compound; symmetry; theory; remark; result
CsKLi2ZrSe4; P2, No. 3; PBEsol; -; "orientationally averaged effective hole mass (harmonic average) 0.945 m0; polycrystalline shear modulus in the Voigt-Reuss-Hill approximation 8.10 GPa; Hill Young's modulus EH 20.71 GPa; maximum zone-centre vibrational frequency of the computational cell 410.3 cm-1; enthalpy of mixing ΔH_mix from the C222 end members Cs2Li2ZrSe4 and K2Li2ZrSe4 2.892 meV per atom; Poisson's ratio (Voigt–Reuss–Hill average) 0.279"
Cs2SnBrI3; Immm; LDA; -; "orientationally averaged effective hole mass (harmonic average) 0.091 m0; polycrystalline shear modulus in the Voigt-Reuss-Hill approximation 5.11 GPa; Hill Young's modulus EH 13.93 GPa; Poisson's ratio (Voigt–Reuss–Hill average) 0.364; longitudinal wave velocity of the polycrystalline aggregate 2.324 km/s"
Mg2SnSiO6; R3, No. 146; r²SCAN; doubtful; orientationally averaged effective hole mass (harmonic average) 2.115 m0
BaSrW2O8; I-4; r²SCAN; -; "orientationally averaged effective hole mass (harmonic average) 2.742 m0; maximum zone-centre vibrational frequency of the computational cell 938.5 cm-1; enthalpy of mixing ΔH_mix from the I41/a end members BaWO4 and SrWO4 10.12 meV per atom"